optB88-vdW//rev-vdW-DF2 run on reaction C6H6* → cyclo[CCHCHCHCHCH]* + H* on Si-terminated tetragonal MoSi2(112) (remark: not checked against measurements) finished: surface reaction energy ΔE, each adsorbate in its own cell = -0.40 eV